Simulation summary

A La_Zr center (site 1 of 2) in BaSr3Zr4O12 (space group Pm) (substituted fraction x = 1/8) was studied in r2SCAN, where its net spin magnetisation per cell equals 1 Bohr magnetons and its largest on-site spin moment equals 0.165 Bohr magnetons.

Within HSE06, an I_Br center in Rb2SeBr4 (space group I4/mmm) (substituted fraction x = 1/16) is found to have a unit cell dimension a of 7.822 Å, a lattice constant c of 9.275 Å, a mean nearest-neighbor distance d_NN of the dopant site of 2.738 Å and a volumetric strain based on volume per atom of 1.496 %.

Within HSE06+D3, a sheet of Sb2SeTe2 (space group C2/m) (1 layer) is found to have a cleaving energy of 0.25 J/m^2.

A Bi_Pb center (site 3 of 5) in Pb5SnS2Te4 (space group Pm) (substituted fraction x = 1/10) was studied in r2SCAN, where its unit cell dimension a equals 7.705 Å, its unit-cell parameter b equals 4.507 Å, its lattice constant c equals 10.97 Å, its average distance from the impurity site to the 6 nearest atoms equals 3.107 Å and its volumetric strain based on volume per atom equals -0.671 %.

Within M06, MgCdIn4O8 (space group R3m) is found to have a theoretical widest band gap in the vicinity of the Fermi level of 2.591 eV and a theoretical electronic gap between occupied and empty levels of 2.591 eV.

Within HSE06, ScCrO4 (space group I41/amd) is found to have a net magnetization of 0.17 μB per atom.

Within HSE06, Ir substituting for Cu in CuBC4N4 (space group P-43m) (1 in 4) is found to have a theoretical widest band gap in the vicinity of the Fermi level of 3.967 eV and a theoretical electronic gap between occupied and empty levels of 3.967 eV.

Within PET-OMat-S (machine-learned potential), a Li_Pd center in Y2Pd2In (space group P4/mbm) (substituted fraction x = 1/12) is found to have a substitution energy of 1.54 eV.

Within PBEsol, the (11-20) facet of FePd3 (space group R-3m) (4.1 Å thick film) is found to have a density of states within about 0.2 eV of the Fermi energy of 0.991 states/eV per atom, a spin polarization near the Fermi level of -39.10 % and a largest on-site spin moment of 3.104 Bohr magnetons.

Within PBEsol, CaCuAu3Al8 (space group C2/m) is found to have a volume per atom of 16.7 Å³ per atom.

Within HSE06, a neutral Ni vacancy (site 1 of 3) in NbNi7 (space group P-6m2) (24-atom cell, Nb-rich) (remark: doubtful: it includes the strain energy of another functional's geometry) is found to have a defect formation enthalpy ΔH_f of 1.45 eV.

The (010) facet of NiCu5Al4 (space group Cm) (6.1 Å thick film) was studied in HSE06 (remark: doubtful: it includes the strain energy of another functional's geometry), where its specific surface energy equals 1.42 J/m^2.

A neutral Al_i center in MnPt2Al4 (space group R-3m) (supercell of 28 atoms) was studied in PBEsol+DMFT, where its max. long-lived d moment (PM state) equals 2.484 Bohr magnetons and its largest unscreened (instantaneous) d-shell local moment equals 2.896 Bohr magnetons.

The (100) facet of PdAu2Al6 (space group Immm) (6.3 Å thick film) was studied in SG4 (remark: doubtful), where its density of states within about 0.2 eV of the Fermi energy equals 0.347 states/eV per atom.

Rb2MoWCl12 (space group R-3m) was studied in SevenNet-0 (machine-learned potential) (remark: doubtful: it relaxed to a cell whose proportions differ from the given one's by over 8%), where its highest zone-center phonon frequency of the computed cell equals 344.4 1/cm and its formation energy referenced to the R-3m phases of RbWCl6 and RbMoCl6 equals -3.568 meV/atom.

Within HSE06, Sb substituting for Te (site 1 of 3) in Cd8SeTe7 (space group Fmm2) (7.14% Sb) is found to have a theoretical widest band gap in the vicinity of the Fermi level of 1.105 eV and a theoretical electronic gap between occupied and empty levels of 0.000 eV.

TiCu2Al (space group Fm-3m) was studied in LDA, where its density of states within about 0.4 eV of the Fermi energy equals 0.455 states/eV per atom.

A Ga_Hg center (next to 2 Se and 2 Te) in Cd2Hg2Se3Te (space group P1) (substituted fraction x = 1/8) was studied in r2SCAN, where its theoretical electronic gap between occupied and empty levels equals 0.000 eV.

Within PBEsol, a neutral V_Sn center (site 2 of 8) in Sn8Si7C (space group P1) (supercell of 32 atoms) is found to have a density of states within about 0.4 eV of the Fermi energy of 0.258 states/eV per atom.

Cd4ZnHgS4Se2 (space group Cm) was studied in PBEsol, where its volume per atom equals 25.0 Å³ per atom.

Within r2SCAN, the (110) facet of Ba3SrCa2 (space group P4/mmm) (13.2 Å thick film) is found to have a specific surface energy of 0.36 J/m^2.

The (001) facet of MoSi2-type OsAl2 (8.3 Å thick film) was studied in HSE12 (remark: doubtful: it includes the strain energy of another functional's geometry), where its specific surface energy equals 2.29 J/m^2.

Within r2SCAN, Nb5Co4Ru2Pt (space group Imm2) is found to have a density of states within about 0.4 eV of the Fermi energy of 0.897 states/eV per atom.

Within HSE06, Cl substituting for Se in CsGaSe2 (space group C2/c) (1 in 16) is found to have a substitution energy of 0.46 eV.

Within r2SCAN, the (11-20) facet of BaSrO2 (space group P-6m2) (3.6 Å thick film) is found to have an avg. NN distance r_NN of 2.420 Å, a film thickness measured between the outermost atomic centers of 2.151 Å and a shortest interatomic distance d_min of 2.391 Å.

A Zr_Cu center in delafossite copper(I) gallium oxide (7.69% Zr doping) was studied in M06 (remark: doubtful: differences from other cells or methods may come from unequal k-meshes, smearings or other settings), where its largest on-site spin moment equals 1.182 Bohr magnetons.

Within r2SCAN, a neutral V_Ga center in Hf3Ta2Ga3 (space group P-31m) (supercell of 48 atoms) is found to have an average outward relaxation of the first-neighbor shell around the defect of -0.034 Å and a maximum host-atom displacement of 0.105 Å.

Sn substituting for Cu in CuAl2O4 (space group I41/amd) (1 in 4) was studied in rev-vdW-DF2 (remark: doubtful: it includes the strain energy of another functional's geometry), where its substitution energy equals -2.18 eV.

YIn5O9 (space group Cm) was studied in r2SCAN (remark: doubtful: the cell and its end members may not have kept one structure), where its formation energy referenced to the C2/m phases of Y2O3 and In2O3 equals 0.287 meV/atom.

IrRh2Pt (space group P4/mmm) was studied in r2SCAN-L, where its density of states within about 0.4 eV of the Fermi energy equals 1.250 states/eV per atom.

A (311) film of IrSn2 (about 8 Å thick, with Ge for the outermost Sn) was studied in HISS, where its theoretical energy gap equals 0.00 eV.

Hf2C (space group R-3m) was studied in MVS, where its theoretical energy gap equals 0.00 eV.